formula; space group; system; theory; remark; result
monoclinic zirconia; No. 14; ruthenium atom occupying a zirconium lattice site, charge +1, spin 3/2, about C1 symmetry, nucleus: O with 1 Ru at 2.04 Å and 3 Zr at 2.21 to 2.51 Å, 2.04 Å from the atom with the most spin; r2SCAN on HSE06 geometries; -; "eQV_zz/h at the ¹⁷O nucleus -3.49 MHz; Voronoi spin population of the atom 0.113 electrons"
tantalum; No. 136; helium at an interstitial site, alternative low-energy site, He coordinated by 4 Ta, 1.83 Å from the nearest ideal Ta position; PBEsol on rescaled r2SCAN geometries; not checked against measurements; ΔE without ZPE vs. the lowest-energy r2SCAN site (He next to 4 Ta) -0.02 eV
rutile tin dioxide; -; defect pair of a nitrogen atom occupying an oxygen lattice site and a nitrogen atom occupying an oxygen lattice site, charge +2, spin 1, about C1 symmetry, nucleus: Sn with 4 O at 1.94 to 2.08 Å and 2 N at 2.12 to 2.41 Å, 2.12 Å from the atom with the most spin; r2SCAN on HSE06 geometries; -; Voronoi spin population of the atom 0.028 electrons
short-circuited asymmetric capacitor of tetragonal BaTiO₃ (001) (P4mm) on SrRuO₃(001) with SrO termination, topped by Pt(001); -; 17 cation planes thick, ending in TiO2, cubic perovskite SrRuO3 and fcc Pt strained to fit the film, abrupt single-domain model, polarized away from the top interface, reached by spontaneous reversal from the opposite polarity, planes counted from the interface that the polarization points away from; r2SCAN+rVV10; not checked against measurements; "mean net Bader charge on the cations of cation layer 1 2.18 e; mean net Bader charge on the cations of cation layer 2 1.57 e; mean net Bader charge on the cations of cation layer 3 2.29 e; mean net Bader charge on the cations of cation layer 4 1.56 e; mean net Bader charge on the cations of cation layer 5 2.29 e; mean net Bader charge on the cations of cation layer 6 1.56 e"
octafluorocyclobutane adsorbed on Si(100)-(2×1), with one NH2 and one H on each dimer, and every NH2 on the same side of the row; -; coverage 0.85 per nm², intact; r2SCAN+rVV10; -; "Bader charge on the adsorbate (net, positive for electron loss) -0.05 e; vacuum level shift ΔE_vac due to adsorption 0.00 eV"
Si₄O₅N₂/Si(001) stack; -; "Si atom (bonded to 3 O at 1.59 to 1.62 Å and 1 N at 1.70 Å; bonded to the added O; 1.1 Å into the amorphous Si4O5N2 from the interface) at interstitial O (charge 0; 0.5 Å into the Si from the interface) in a stack"; r2SCAN ΔSCF on HSE06 geometries; "atoms' shifts narrowly missed their lab check; one small model of the interface; the frozen core made Si's shifts 12% too large in test molecules; includes this model's interface dipole"; ΔE_B(Si 2p) referenced to the mean E_B inside the Si without the defect 2.85 eV
amorphous Ga-Zn oxide (Ga:Zn = 1:5); -; "Ga atom (bonded to 4 O; 2.49 Å from the defect) at an O vacancy holding two H (charge +2; as one H on metal and a hydroxyl; the missing O was bonded to 4 Zn; nearest metals Zn at 1.9 Å, Zn at 2.0 Å, Zn at 2.4 Å, Zn at 2.7 Å and Zn at 3.5 Å)"; r²SCAN; "such values missed their lab check; a learned potential made the glass; the sign means little, as η is near 1"; "⁷¹Ga NMR quadrupolar coupling parameter C_Q 14.4 MHz; electric-field-gradient (EFG) asymmetry η 0.92"
tungsten carbide; No. 187; free-standing (0001) slab, 1.28 nm thick,, 9-atomic-layer slab, W termination on both surfaces, ordered Cl overlayer adsorbed on the upper one at a coverage of 6.8 atoms/nm², 300 K, current ∥ [1-100]; r²SCAN; "not checked against measurements; the adsorbed atoms are so close that they probably repel and overlap"; "Sharvin conductance per unit width 5.75 G₀/nm; Sharvin conductance per unit cross section G_Sh/A 0.348 ×10¹⁵ S/m²; per-area ballistic conductance ratio (G/A)/(G/A)_bulk 1.32; conductivity relative to bulk at the same constant relaxation time 1.06; ballistic conductance normalised by that of the bare film for the same transport direction 0.885"